Formula, Case, Method, Remark, Result
wurtzite AlN with 6.25% Mg on the cation sublattice compensated by V_N on 2.08% of N sites, "zero stress, one Al45Mg3N47 special quasirandom structure (SQS)", HSE06 on r2SCAN+rVV10 geometries, this method missed its lab check, calculated band gap (counting any defect levels) 2.5 eV
Er-doped polar orthorhombic HfO2 (Pca2₁) with Er on 6.25% of cation sites and charge-compensating vacancies on 1.56% of O sites, "(111) film with εxx = εyy = +2% in the film plane, one Hf30Er2O63 SQS supercell, all polar units switched together via the tetragonal phase", HSE06 on r2SCAN+rVV10 geometries, the tetragonal structure is distorted; 4f levels left out, calculated band gap (at the transition state) 5.4 eV
zinc blende Al0.75Sc0.25N with Mg on 8.33% of the cation sites and Zr on 8.33% of the cation sites, "stress-free, one quasi-random Al28Sc12Zr4Mg4N48 cell", HSE06 on r2SCAN+rVV10 geometries, this method missed its lab check, calculated band gap (counting any defect levels) 3.3 eV
Tm-doped polar orthorhombic ZrO2 (Pca2₁) with Tm on 12.5% of cation sites and charge-compensating vacancies on 3.12% of O sites, "zero stress, one Zr28Tm4O62 special quasirandom structure (SQS)", HSE06 on r2SCAN+rVV10 geometries, not checked against measurements; 4f levels left out, calculated band gap (counting any defect levels) 5.1 eV